Task: estimate the r2SCAN+rVV10 result for an Ag(001)/bixbyite-structured Y2O3(110) stack.
Answer: interface spacing 2.37 Å

Q: What does r2SCAN+rVV10 give for Tl(0001) on BaF2(111) (fluorite structure)?
A: The interface spacing is 2.85 Å.

Task: estimate the r2SCAN+rVV10 result for a Pd(111)/TiO2(101) (anatase type) stack.
Answer: interface spacing 1.99 Å

Task: estimate the r2SCAN+rVV10 result for a Co(0001)/fluorite-structured CeO2(111) stack.
Answer: interface spacing 1.46 Å

Q: What does r2SCAN+rVV10 give for a Cu(001)/SrO-terminated cubic perovskite-structured SrTiO3(001) stack?
A: The interface spacing is 2.37 Å.

Task: estimate the r2SCAN+rVV10 result for a Sn(100)/C(0001) (graphite type) stack.
Answer: interface spacing 3.53 Å

Task: estimate the r2SCAN+rVV10 result for Sn(100) on LaGaO3(010) (orthorhombic perovskite structure).
Answer: interface spacing 1.95 Å

Q: What does r2SCAN+rVV10 give for a CuZn(110)/B-type pentoxide-structured Nb2O5(100) stack?
A: The interface spacing is 2.15 Å.

Q: What does r2SCAN+rVV10 give for a Pt(111)/fluorite-structured NiSi2(110) stack?
A: The interface spacing is 1.91 Å.

Task: estimate the r2SCAN+rVV10 result for an In(101)/BaO-terminated cubic perovskite-structured BaSnO3(001) stack.
Answer: interface spacing 2.77 Å

Task: estimate the r2SCAN+rVV10 result for a Cu(111)/ζ-Fe2N-structured Mo2C(101) stack.
Answer: interface spacing 1.69 Å

Task: estimate the r2SCAN+rVV10 result for an Ag(001)/β-YF3-structured YF3(010) stack.
Answer: interface spacing 2.55 Å

Q: What does r2SCAN+rVV10 give for a Ta(110)/scheelite-structured BaWO4(001) stack?
A: The interface spacing is 1.59 Å.

Task: estimate the r2SCAN+rVV10 result for a Ni(111)/fluorite-structured PbF2(111) stack.
Answer: interface spacing 2.04 Å

Task: estimate the r2SCAN+rVV10 result for a Nb(110)/rutile-structured MgF2(100) stack.
Answer: interface spacing 2.05 Å

Task: estimate the r2SCAN+rVV10 result for an Al3Sc(111)/rock salt-structured MgO(001) stack.
Answer: interface spacing 2.50 Å

Q: What does r2SCAN+rVV10 give for Co(0001) on C(110) (diamond structure)?
A: The interface spacing is 1.83 Å.

Task: estimate the r2SCAN+rVV10 result for a Rh(111)/TiO2-terminated cubic perovskite-structured BaTiO3(001) stack.
Answer: interface spacing 2.04 Å

Task: estimate the r2SCAN+rVV10 result for a Sb(0001)/rutile-structured ZnF2(110) stack.
Answer: interface spacing 2.26 Å

Q: What does r2SCAN+rVV10 give for a Ni(111)/Hf-terminated orthorhombic perovskite-structured SrHfO3(101) stack?
A: The interface spacing is 2.15 Å.

Q: What does r2SCAN+rVV10 give for Ni(111) on Al2SiO5(101) (andalusite structure)?
A: The interface spacing is 1.60 Å.

Q: What does r2SCAN+rVV10 give for Zn(0001) on AlF3(01−12) (rhombohedral trifluoride structure)?
A: The interface spacing is 2.54 Å.

Task: estimate the r2SCAN+rVV10 result for a Pt(111)/orthorhombic perovskite-structured CaZrO3(001) stack.
Answer: interface spacing 2.02 Å

Task: estimate the r2SCAN+rVV10 result for a K(110)/antifluorite-structured Na2O(110) stack.
Answer: interface spacing 2.55 Å